Computed values

compound	space group	case	method	remark	substitution energy [eV]
BaCu2In	R-3m	gallium substitutional on indium, sublattice concentration 1/8	MACE-MPA-0 (machine-learned potential)	-	-0.17
Ca3Zn4	C2/m	lithium substitutional on zinc (8-fold site), sublattice concentration 1/20	SG4	doubtful: it includes the strain energy of another functional's geometry	0.46
Ga4N2PAs	Pm	Zn substituting for Ga (site 1 of 4), 1 in 16	vdW-DF3-opt2	doubtful: it includes the strain energy of another functional's geometry	0.30
chalcopyrite silver aluminum diselenide	I-42d	lithium substitutional on silver, sublattice concentration 1/8	DFT-r2SCAN	-	-2.15